In2PSb [R3m]; GGA-PBE; second-order elastic constant C44 20.33 GPa
Al4TeSeS2 [No. 156]; PET-OMAD-S+D3(BJ) (machine-learned potential); second-order elastic constant C44 11.59 GPa
Cu [Fm-3m]; GGA-PBE; second-order elastic constant C44 87.32 GPa [experiment: C44 75.4 GPa (single crystal, 298 K, adiabatic)]
SnC [P63mc]; PET-MAD-S 1.6 (machine-learned potential); second-order elastic constant C44 72.69 GPa
ZrHf2SSe5 [No. 156]; MACE-MPA-0+D3(BJ) (machine-learned potential); second-order elastic constant C44 10.55 GPa
Bi7Pt4Sb [No. 146]; PET-MAD-S 1.6 (machine-learned potential); second-order elastic constant C44 37.29 GPa
MoZr2HfO8 [No. 115]; SevenNet-0 (machine-learned potential); second-order elastic constant C44 13.39 GPa
TaNbN2 [No. 187]; MACE-MPA-0 (machine-learned potential); second-order elastic constant C44 124.2 GPa
Ta2HfC3 [No. 164]; SevenNet-0 (machine-learned potential); second-order elastic constant C44 176.7 GPa
LiAgIn2Te4 [I-4]; PET-OMAD-S (machine-learned potential); second-order elastic constant C44 18.77 GPa
ZnMg6Se7 [No. 166]; SevenNet-0 (machine-learned potential); second-order elastic constant C44 25.25 GPa; ν_VRH 0.322; longitudinal sound speed in the polycrystalline material 4.889 km s⁻¹; transverse sound velocity v_t of the polycrystalline aggregate 2.504 km s⁻¹; Debye temperature Θ_D from the average sound velocity 303.9 K
Hg6Se5Te [P3m1]; GGA-PBE; second-order elastic constant C44 11.12 GPa; ν_VRH 0.355; longitudinal sound speed in the polycrystalline material 2.765 km s⁻¹; transverse sound velocity v_t of the polycrystalline aggregate 1.311 km s⁻¹; Debye temperature Θ_D from the average sound velocity 138.8 K
Hg2K2AsSb [No. 187]; MACE-MPA-0+D3(BJ) (machine-learned potential); second-order elastic constant C44 13.43 GPa
TaVC2 [No. 141]; PET-OMat-S (machine-learned potential); second-order elastic constant C44 155.1 GPa; ν_VRH 0.246; longitudinal sound speed in the polycrystalline material 7.189 km s⁻¹; transverse sound velocity v_t of the polycrystalline aggregate 4.174 km s⁻¹; Debye temperature Θ_D from the average sound velocity 634.5 K
CdHgSTe [No. 156]; Stillinger-Weber (force field); second-order elastic constant C44 19.69 GPa; ν_VRH 0.322; longitudinal sound speed in the polycrystalline material 3.416 km s⁻¹; transverse sound velocity v_t of the polycrystalline aggregate 1.751 km s⁻¹; Debye temperature Θ_D from the average sound velocity 189.8 K
Fe2RuBiO6 [No. 146]; CHGNet 0.3.0 (machine-learned potential); second-order elastic constant C44 29.53 GPa; ν_VRH 0.364; longitudinal sound speed in the polycrystalline material 4.380 km s⁻¹; transverse sound velocity v_t of the polycrystalline aggregate 2.026 km s⁻¹; Debye temperature Θ_D from the average sound velocity 295.5 K
PdTaGe [No. 129]; PET-MAD-S 1.6 (machine-learned potential); second-order elastic constant C44 1.11 GPa; ν_VRH 0.439
Al5Sb4Bi [No. 160]; PET-OMat-S+D3(BJ) (machine-learned potential); second-order elastic constant C44 24.19 GPa; ν_VRH 0.276; longitudinal sound speed in the polycrystalline material 4.352 km s⁻¹; transverse sound velocity v_t of the polycrystalline aggregate 2.420 km s⁻¹; Debye temperature Θ_D from the average sound velocity 259.1 K
CaAl2Si2-type Cd2BaAs2; PET-MAD-S 1.6 (machine-learned potential); second-order elastic constant C44 24.26 GPa; ν_VRH 0.260; longitudinal sound speed in the polycrystalline material 3.716 km s⁻¹; transverse sound velocity v_t of the polycrystalline aggregate 2.116 km s⁻¹; Debye temperature Θ_D from the average sound velocity 231.5 K
Al2GaScN4 [No. 156]; PET-OMAD-S (machine-learned potential); second-order elastic constant C44 60.41 GPa; ν_VRH 0.310; longitudinal sound speed in the polycrystalline material 8.294 km s⁻¹; transverse sound velocity v_t of the polycrystalline aggregate 4.351 km s⁻¹; Debye temperature Θ_D from the average sound velocity 640.1 K
HfZr3N4 [R-3m]; PET-MAD-S 1.6 (machine-learned potential); second-order elastic constant C44 168.8 GPa
Zr2Cr2C3Si [No. 156]; SevenNet-0 (machine-learned potential); second-order elastic constant C44 125.1 GPa; ν_VRH 0.329; longitudinal sound speed in the polycrystalline material 7.388 km s⁻¹; transverse sound velocity v_t of the polycrystalline aggregate 3.733 km s⁻¹; Debye temperature Θ_D from the average sound velocity 543.0 K
AuIn2 [Fm-3m]; r2SCAN+D3(BJ); second-order elastic constant C44 26.99 GPa; ν_VRH 0.358; longitudinal sound speed in the polycrystalline material 3.229 km s⁻¹; transverse sound velocity v_t of the polycrystalline aggregate 1.518 km s⁻¹; Debye temperature Θ_D from the average sound velocity 178.3 K [experiment: Debye temperature 187 K (CaF2 type, calorimetric, from 1.4-4.2 K heat capacity, low-temperature calorimetry)]
SnBaO2 [No. 129], constrained to the PbSnO2 lattice; rev-vdW-DF2; second-order elastic constant C44 17.25 GPa
GaIn5N6 [No. 157]; PET-OMAD-S (machine-learned potential); second-order elastic constant C44 50.80 GPa; ν_VRH 0.316; Vickers hardness (empirical model) 8.688 GPa; longitudinal sound speed in the polycrystalline material 5.596 km s⁻¹; transverse sound velocity v_t of the polycrystalline aggregate 2.904 km s⁻¹; Debye temperature Θ_D from the average sound velocity 394.5 K
selenium diiodide (SeI2) [No. 136]; r2SCAN+D3(BJ); second-order elastic constant C44 -0.72 GPa
CdHgSeTe [No. 156]; DFT-LDA; second-order elastic constant C44 11.10 GPa; ν_VRH 0.391; longitudinal sound speed in the polycrystalline material 3.258 km s⁻¹; transverse sound velocity v_t of the polycrystalline aggregate 1.380 km s⁻¹; Debye temperature Θ_D from the average sound velocity 149.6 K
Mg3SSe2 [No. 119]; PET-OMat-S (machine-learned potential); second-order elastic constant C44 23.35 GPa; ν_VRH 0.345; longitudinal sound speed in the polycrystalline material 4.963 km s⁻¹; transverse sound velocity v_t of the polycrystalline aggregate 2.414 km s⁻¹; Debye temperature Θ_D from the average sound velocity 273.9 K
Sn4HfS8Se2 [No. 156]; PET-MAD-S 1.6+D3(BJ) (machine-learned potential); second-order elastic constant C44 9.09 GPa
Pt2NCl [No. 115]; optB88-vdW; second-order elastic constant C44 28.64 GPa; ν_VRH 0.376; longitudinal sound speed in the polycrystalline material 3.866 km s⁻¹; transverse sound velocity v_t of the polycrystalline aggregate 1.721 km s⁻¹; Debye temperature Θ_D from the average sound velocity 230.2 K
Cs3NbAl2Si3 [P-62m]; PET-OMat-S (machine-learned potential); second-order elastic constant C44 9.22 GPa
CrWTaP3 [No. 156]; MACE-MPA-0 (machine-learned potential); second-order elastic constant C44 146.6 GPa